First-principles data

| Formula | Symmetry | Case | Theory | Remark | Result |
|---|---|---|---|---|---|
| monoclinic (P21/c) ZrO2 with uncompensated vacancies on 1.56% of the O sites | - | clamped to the polar phase's (001) plane at +2% biaxial strain, in its own lowest orientation, Zr32O63 cell | r2SCAN+rVV10 | - | monoclinic angle 99.6 degrees; volume per cation site 35.27 Å³; mean in-plane stress (positive if tensile) 0.1 GPa |
| NiAl | Pm-3m | free-standing 1.07 nm thick (111) film, 13 atomic layers, both faces Al-terminated, with 7.1 N atoms/nm² adsorbed in an ordered layer on the top face, 300 K, current along [1-21] | RPBE on rescaled r2SCAN geometries | not checked against measurements | ballistic conductance per width 8.53 G₀/nm; ballistic conductance per cross-sectional area 0.605 ×10¹⁵ S/m²; ratio to the bulk's ballistic conductance per area 0.596; ratio to the bulk's conductivity (at the same constant relaxation time) 0.379; ratio to the clean film's ballistic conductance (along the same crystal direction) 0.863 |
| N + Rh system (two neutral atoms in free space) | - | state: lowest found, ratio: interaction energy / unscreened nuclear repulsion energy | scalar-relativistic r2SCAN | not checked against measurements | screening function (0.15 Å apart) 0.342; screening function (0.2 Å apart) 0.267; screening function (0.25 Å apart) 0.210; screening function (0.3 Å apart) 0.164; screening function (0.35 Å apart) 0.130; screening function (0.4 Å apart) 0.105 |
| amorphous phase of In-Ga-Zn-O with 1:1:4 cation stoichiometry | - | Ga atom (bonded to 4 O; 3.05 Å from the defect) at interstitial H (charge -1; as a hydroxyl; nearest metals Zn at 2.4 Å, Zn at 2.6 Å, Zn at 2.6 Å, Ga at 2.7 Å and In at 2.7 Å) | HSE06 on r2SCAN geometries | such values missed their lab check; a learned potential made the glass; the structure isn't a minimum in HSE06; it may ionize in a larger cell; metals trap two of the electrons, and in HSE06 such forms are almost never as stable as charge +1 | quadrupole coupling C_Q of ⁷¹Ga -16.7 MHz |
| splitting of chemisorbed SiCl3F into adsorbed SiCl3 and a fluorine adatom on Si-terminated CoSi2(111) | - | - | optB88-vdW//rev-vdW-DF2 | the same calculation in rev-vdW-DF2 missed its lab check | activation barrier from the adsorbed reactant 1.30 eV; energy of the transition state relative to the gas-phase reactant 0.80 eV |
| fourth transition state in the aqueous cleavage of the Si-O bond of SiF3-OSi(OH)3 (a cluster model of SiO2) by acid hydrolysis with H3O⁺ | - | 3 further explicit waters, etchant at 1 mol/L, associative path; at this point: Si-O breaks | B3LYP-D4/C-PCM | - | Si-O distance (bond to the leaving group) 2.487 Å; magnitude of the imaginary frequency 36 cm-1 |
| bare anatase TiO2(101) slab | - | ordered monolayer of the thiol C10H5F17S (R-SH → RS* + H*, R = 1H,1H,2H,2H-perfluorodecyl, H* on a surface anion), molecular coverage 3.45 nm⁻², 2 per periodic cell | r2SCAN+rVV10 on rev-vdW-DF2 geometries | this kind of calculation missed its lab check; such changes were mostly too negative; protons moved, so the layer isn't quite the equation's product | change in work function on coating (the step in the vacuum level, with no band bending) 0.29 eV |
| Cu (fcc) sigma-3 (111)[1-10] symmetric tilt grain boundary containing F | - | 1 solute atom per 0.66 nm² | GGA-PBEsol | the same calculation in r2SCAN missed its lab check | segregation energy from a substitutional site in bulk Cu (negative if bound) (most stable site) 0.00 eV |
| monoclinic gallia | - | oxygen–germanium complex (O_{i}–Ge_{Ga}), charge +1, on the Ga site with 6 O at 1.94 to 2.08 Å and the O site with 3 Ga at 1.84 to 1.94 Å, atom: O with 1 O at 1.43 Å and 2 Ga at 1.87 to 1.93 Å, bonded to the defect's own O | r2SCAN ΔSCF | such values missed their lab check | core-level O 1s binding-energy shift (relative to the same site in the perfect crystal) 2.52 eV; core-level O 1s binding-energy shift (relative to the mean over O's sites in the perfect crystal) 2.30 eV; initial-state part of the O 1s shift (relative to the same site in the perfect crystal) 2.34 eV; final-state (screening) part of the O 1s shift (relative to the same site in the perfect crystal) 0.18 eV |
| gas-phase reaction Sn(hmds)2 + HF → SnF(hmds) + SiMe3(NHSiMe3) | - | hmds: bis(trimethylsilyl)amido | transition-state theory on ωB97M-V//PBE0-D3(BJ) | not checked against measurements; the reactants first form a complex; the barrier from the reactants' complex may be much higher | log10 of the rate per molecule in s⁻¹ under 100 Pa of the co-reactant (200 °C) 6.0; log10 of the rate per molecule in s⁻¹ under 100 Pa of the co-reactant (300 °C) 5.3; log10 of the rate per molecule in s⁻¹ under 100 Pa of the co-reactant (400 °C) 4.9 |
| substrate-free 1L 1T-PtSe2 containing an intralayer H interstitial | - | - | HSE | such sites, shapes and spins missed their lab check | net spin moment (charge +1) 0.0 μB; distance from the H atom to its nearest neighbour, Se (charge +1) 1.79 Å; Bader charge of the H atom (charge +1) 0.09 e; net spin moment (charge 0) 1 μB; distance from the H atom to its nearest neighbour, Se (charge 0) 1.57 Å; height of the H atom above the sheet's outer atomic plane (charge 0) 0.01 Å |
| gaseous GaEt2Cl | - | name: chlorodiethylgallium | ωB97X-D3(BJ) | - | Hirshfeld charge on the Ga atom 0.51 e; Hirshfeld charge on each ethyl ligand -0.12 e; Hirshfeld charge on the Cl atom -0.27 e |
| cerium-doped Pca2_1 ZrO2 (6.25% of cation sites) with the dopants filling neighbouring cation planes perpendicular to the polar c axis successively | - | fully relaxed Zr30Ce2O64 supercell | r²SCAN | not checked against measurements | Hill bulk modulus 202 GPa; Hill shear modulus 101 GPa |
| gas-phase DEA channel CF3CF2CH3 + e⁻ → CH3CF2 + CF3⁻ | - | parent molecule: 1,1,1,2,2-pentafluoropropane | PBE0-D3(BJ)//ωB97X-D3(BJ) | not checked against measurements | thermochemical threshold energy at 0 K 2.34 eV |
| gas-phase reaction RuO4 + HOSiH2OSiH2OH → RuO3(OSiH2OSiH2OH)(OH) | - | path: proton relay through the neighboring OH; second reactant: a molecular model of a pair of neighbouring silanols; surface modeled: silica | transition-state theory with Eckart tunneling on ωB97M-V//ωB97X-D3(BJ) | not checked against measurements; the direct proton transfer may be lower | log10 of the rate constant in cm³ molecule⁻¹ s⁻¹ (100 °C, high-pressure limit) -34.3; log10 of the rate constant in cm³ molecule⁻¹ s⁻¹ (200 °C, high-pressure limit) -30.4; log10 of the rate constant in cm³ molecule⁻¹ s⁻¹ (300 °C, high-pressure limit) -27.9; log10 of the rate constant in cm³ molecule⁻¹ s⁻¹ (400 °C, high-pressure limit) -26.1 |
| monolayer SnS in the SnS-type structure | - | at -2% biaxial strain, in a form with the cell's two metals shifted opposite ways, on the polar form's lattice | r²SCAN | not checked against measurements | energy relative to the polar form 82.40 meV per 4-atom cell |
| tetragonal (P42/nmc) ZrO2 co-doped with La on 6.25% and Ce on 3.12% of the cation sites, with compensating vacancies on 1.56% of the O sites | - | unstressed, disorder represented by a single Zr29La2CeO63 quasirandom cell | r2SCAN+rVV10 | not checked against measurements | Hill bulk modulus 188 GPa; Hill shear modulus 68 GPa |
| CH3C(C)CHC(C)CH3 adsorbed on Ru(0001) precovered with 3.9 N per nm² | - | 1.02 nm² cell | r2SCAN+rVV10//rev-vdW-DF2 | the same calculation in rev-vdW-DF2 missed its lab check on clean surfaces; the layer rearranges into a higher form than its reference, and a lower one may exist; the search may have missed a lower arrangement of the layer | formation energy (against CH4(g) and H2(g)) 6.34 eV; change in adsorption energy from the clean surface (positive if weaker) 1.10 eV |
| H in-diffusion saddle point for the Al termination of Al3Ta(110) | - | the most weakly bound atom of an adsorbed layer of 10.0 H atoms/nm² (7 per cell), with the others left on the surface, between its most stable site up to 2.15 Å deep and that 2.15 to 5 Å deep | rev-vdW-DF2 | - | vibrational frequency of H in the fixed host (lower of two modes across the path) 399 cm⁻¹; vibrational frequency of H in the fixed host (higher of two modes across the path) 2038 cm⁻¹ |
| H loss from CH2NH* to give CH2N* and H* on the N-terminated (10-11) facet of epsilon-TaN | - | - | r2SCAN+rVV10//rev-vdW-DF2 | the same calculation in rev-vdW-DF2 missed its lab check | activation barrier from the adsorbed reactant 1.59 eV; energy of the transition state relative to the gas-phase reactant -2.07 eV |
| NH2- and NH-covered beta-phase Si3N4(0001) (6.0 and 6.0 per nm², respectively) | - | C atom (in C7H13N2Zr; bonded to 3 H and N; one of 2 alike) of the adsorbed product of the step N-Zr(C5H5)(NMe2)2* + NH3 → N-Zr(C5H5)(NH2)(NMe2)* + HNMe2 (earlier: ZrCp(NMe2)3 binds at N-H and loses NMe2 as HNMe2), areal coverage of 0.67 per square nanometer | PBEsol ΔSCF on r2SCAN+rVV10 geometries | its lab check passed, but had no case like this; the product may have lower forms | core-level C 1s binding energy (from the vacuum level of the adsorbate-free surface, calibrated to one measured line) 289.68 eV |
| amorphous MgSiO3 | - | reaction Si-O + HF → Si-F + H-O of one molecule with one Si-O bond, at one 1.62 Å bond picked for a low product, with the attacked Si bonded to 4 O, and the leaving O to 1 Si and 2 Mg at angles of 91° and 170° to the bond | r2SCAN+rVV10 | this method missed its lab check on reaction energies; a learned potential made the glass; other bonds change too; the search is unsure in glasses with a metal; the molecule splits at another bond first | reaction energy (from the free gas and the empty glass, negative if favourable) -1.26 eV |
| Sc/Cl co-substituted tetragonal ZrO2 of space group P42/nmc, with Sc on 3.12% of cation sites and Cl on 1.56% of anion sites | - | unstressed, disorder represented by a single Zr31ScO63Cl quasirandom cell | GGA-PBEsol | the same calculation in r2SCAN+rVV10 missed its lab check; functionals disagree widely | mean static permittivity (at fixed strain) 77.3; lowest principal static permittivity (at fixed strain) 19.4; middle principal static permittivity (at fixed strain) 94.1; highest principal static permittivity (at fixed strain) 118.2 |
| perovskite SrTiO3 with 1 La for Sr and 1 Al for Ti in 4 formula units | - | lowest arrangement found, (111) film at 0% biaxial strain, space group P1, pseudocubic axes a ≤ b ≤ c, single domain at 0 K and fixed strain | GGA-PBEsol | the same calculation in r2SCAN+rVV10 missed its lab check; functionals disagree on how polar it is; for one orientation of the dopants; the cell is polar, so this may be a frozen ferroelectric's response; omits the quantum motion that keeps real SrTiO3 non-polar | lowest principal static permittivity 65.3; middle principal static permittivity 105; highest principal static permittivity 171 |